DFT results

Compound & Space group & System & Functional & Static ω$_{min}$ in the supercell (SCPH, r2SCAN-corrected ML potential, T = 300 K) [cm^-1] & Static frequency of the softest cell-doubling mode at 300 K (SCPH, r2SCAN-corrected potential) [cm^-1] & Static frequency of the lowest Γ-point optical phonon at 300 K from SCPH with an r2SCAN-corrected potential [cm^-1] & SCPH static frequency of the lowest Γ-point optical mode (if polar) at 300 K with an r2SCAN-corrected MLIP [cm^-1] & Degree of anharmonicity at 300 K with zero-point vibrations included (SCPH, ML potential corrected to r2SCAN) & Mean atomic volume at 300 K by SCPH with an r²SCAN-corrected machine-learned force field [Å³/atom] \\
\hline
O$_{28}$Sb$_{5}$Y$_{11}$ & Pm, #6 & temperature: 300 & self-consistent phonons (a learned potential corrected by r²SCAN, on DFT's structure as the potential relaxed it when warm) & -26 & -26 & 56 & 56 & 0.22 & 13.45 \\